HSE06 ΔSCF on r²SCAN+rVV10 geometries run on p(2×2) asymmetric-dimer reconstruction of clean Ge(100), Cl atom (bonded to Ge of the surface) of reacted Si2Cl6 (split into Cl5Si2 (on Ge) and Cl (on Ge)), coverage 0.78 per nm² (remark: not checked against measurements; other products may be lower) finished: core-level Cl 2p3/2 binding-energy shift (relative to Cl bonded to Si in gaseous Si2Cl6) = -3.41 eV
RPBE ΔSCF on r²SCAN+rVV10 geometries run on bare TiN(100) surface, Cl atom (bonded to Hf, and to Ti of the surface; one of 2 alike) of intact adsorbed HfCp2Cl2, coverage 0.86 per nm² (remark: not checked against measurements) finished: core-level Cl 2p3/2 binding-energy shift (relative to Cl bonded to Hf in gaseous HfCp2Cl2, after adding the adsorbate-free surface's work function) = -2.05 eV
PBEsol ΔSCF on r²SCAN+rVV10 geometries run on a-InGaZnO4 with OH coverage of 6.9 nm⁻², Cl atom (in Cl2HOTi; bonded to Ti; one of 2 alike) of the adsorbed product of the step O-TiCl3* + H2O → O-TiCl2(OH)* + HCl (earlier: TiCl4 binds at O-H and loses Cl as HCl), coverage 0.86 per nm² (remark: not checked against measurements; one small patch, and a learned potential made the glass; the surface is metastable, as it has a lower form; the product may have lower forms) finished: core-level Cl 2p3/2 binding-energy shift (relative to Cl bonded to Ti in gaseous TiCl4) = -2.60 eV
PBEsol ΔSCF on r²SCAN+rVV10 geometries run on bare m-ZrO2(-111) surface, Cl atom (bonded to Si) of intact adsorbed SiH2Cl2, coverage 0.75 per nm² (remark: not checked against measurements; at best metastable, as a reacted form is lower) finished: core-level Cl 2p3/2 binding-energy shift (relative to Cl bonded to Si in gaseous SiH2Cl2) = -3.06 eV